We ran PET-OMAD-S (machine-learned potential) on a sheet of GaS and found that its mean in-plane stiffness (2D Young's modulus) is 78.79 N/m.

We ran rev-vdW-DF2 on a 2D sheet of GeSb2Se4 and found that its mean in-plane stiffness (2D Young's modulus) is 83.69 N/m.

When a 2D sheet of GeBi2Se2Te2 is calculated with PET-OMAD-S (machine-learned potential), the mean in-plane stiffness (2D Young's modulus) is 57.00 N/m.

We ran PBEsol on a 2D sheet of AlSe and found that its mean in-plane stiffness (2D Young's modulus) is 31.33 N/m.

When a 2D sheet of HgSnSeTe is calculated with PBE, the mean in-plane stiffness (2D Young's modulus) is 9.97 N/m.

We ran PBE on a sheet of SnSe2 and found that its mean in-plane stiffness (2D Young's modulus) is 55.42 N/m.

When a 2D sheet of PtS2 is calculated with rev-vdW-DF2, the mean in-plane stiffness (2D Young's modulus) is 83.76 N/m.

We ran PBE on a 2D sheet of GaSe and found that its mean in-plane stiffness (2D Young's modulus) is 66.24 N/m.